DFT results

According to PBEsol, Cd5Se3Te2 [C2/m] has a volume of 24 Å³/atom.